Simulation summary

Formula	Space group	System	Method	Remark	Result
ordered ReSe1.5Te0.5	P3m1, No. 156	-	DFT-LDA	-	net moment 0.00 μB/atom
MnCoNi2	C2/m, No. 12	-	MEAM (force field)	without LO-TO splitting	top optical phonon 282 cm-1
tetragonal CaTiO3	I4/mcm	-1% biaxial strain in the (001) plane	DFT (PBE)	-	energy relative to the unstrained cell 2.253 meV/atom; mean in-plane stress, positive in tension -3.101 GPa
wurtzite AlN	P63mc	-	DFT (PBEsol)	-	lowest optical phonon at the zone centre (negative if imaginary) 235.0 cm⁻¹
cubic ReO3	-	5 GPa	DFT (PBEsol)	doubtful	density of states within about 0.2 eV of the Fermi level 0.217 states/eV per atom
Ta3SbO10	Pm, No. 6	-	DFT (PBE)	-	mean distance from the Sb site to its 5 nearest neighbours 1.977 Å
Ca2TiPbO6	P4/mmm, No. 123	-	DFT (PBE)	doubtful: the gap is so narrow that the bands may be inverted	mean electron mass 0.21 m_e
BiYO2Te	I4mm, No. 107	ε_[100] = +2.4%, uniaxial	PBE+D3(BJ)	without LO-TO splitting	top optical phonon 458 cm-1
Nb2RuAg	P4/mmm, No. 123	-	r²SCAN+rVV10	-	computed band gap 0.00 eV
Sr3PdMnO6	R-3c, No. 167	-	PBE+U	-	volume 14.1 Å³/atom
Ga2Al2As3Sb	Pm, No. 6	at the lattice parameters of Ga2Al2P3Sb	DFT (PBEsol)	without LO-TO splitting	top optical phonon 398 cm-1
InB7N8	Cmm2, No. 35	2 GPa	HSE06@PBE	-	computed band gap 3.84 eV
K4AsF	R-3m, No. 166	-	DFT (PBEsol)	-	volume 29.8 Å³/atom
C	-	2D form, in-plane uniaxial ε = +2%, ⊥ shortest lattice translation	LCBOP (force field)	without LO-TO splitting	top optical phonon 1491 cm-1
Al2TeSe	R3m	-	PBE+D3(BJ)	without LO-TO splitting	top optical phonon 446 cm-1
MoRe	P3m1, No. 156	-	PET-OMAD-S (machine-learned potential)	-	energy of formation 0.21 eV/atom
SbBiCl4I4	Pmmm, No. 47	-	DFT (PBEsol)	-	density of states within about 0.2 eV of the Fermi level 0.684 states/eV per atom
La2O2Se	P-3m1, No. 164	under biaxial strain of +1% in the (10-10) plane	HSE06@PBE	-	computed band gap 3.41 eV
Mn2PI	Cm, No. 8	-	DFT (PBE)	-	shortest distance from I to its first shell of neighbours 2.882 Å; longest distance from I to its first shell of neighbours 3.378 Å
In2AlTe2S2	P3m1, No. 156	1.5 GPa	optB88-vdW	-	density of states at the Fermi level 0.431 states/eV per atom
ordered W0.5Mo0.5O3	Amm2, No. 38	+3% strain along [010], no Poisson relaxation	DFT (PBE)	-	energy relative to the unstrained cell 4.879 meV/atom; uniaxial stress, positive in tension 3.741 GPa
Ru3Cu3Al2	R-3m	-	DFT (PBE)	-	lattice constant a 4.252 Å; lattice constant c 20.66 Å; density 8.436 g/cm³; mean distance to the nearest neighbour 2.570 Å
Hf2ZrMoN4	P3m1, No. 156	+3.6% [1-100]/[0001] shear strain	PET-OMat-S (machine-learned potential)	-	energy relative to the unstrained cell 5.384 meV/atom; shear stress 4.028 GPa
MgSnO2	P4mm, No. 99	6 GPa	r²SCAN+D3(BJ)	-	computed smallest direct gap 2.016 eV
Ti2Pt2SiGe	P-4m2	-	DFT (PBE)	-	energy of formation -0.92 eV/atom
Sr2ZrNbO6	P4/mmm, No. 123	8 GPa	revPBE	-	density of states within about 0.2 eV of the Fermi level 0.215 states/eV per atom
Fe7PdB4	Amm2, No. 38	2.5 GPa	DFT (PBE)	-	lattice constant a 4.305 Å; lattice constant b 7.196 Å; lattice constant c 7.244 Å; density 8.000 g/cm³; mean distance to the nearest neighbour 2.098 Å; mean distance from the Pd site to its 15 nearest neighbours 2.558 Å
Ru2GaP	P2_1, No. 4	ε_[001] = -2%, uniaxial	MACE-MPA-0 (machine-learned potential)	-	energy relative to the unstrained cell 2.508 meV/atom; uniaxial stress, positive in tension -2.929 GPa
TiGeO4	Cmmm, No. 65	-	DFT (PBE)	-	longest distance from Ti to its first shell of neighbours 2.014 Å
Li2TaNbS6	R3, No. 146	under biaxial strain of -1% in the (0001) plane	DFT (PBE)	-	lowest optical phonon at the zone centre (negative if imaginary) 63.19 cm⁻¹
SrSnS3	R3m, No. 160	-	PET-MAD-S 1.6 (machine-learned potential)	-	energy of formation -0.91 eV/atom
LaBiFe2O6	R3, No. 146	-	TPSS	-	net moment 0.00 μB/atom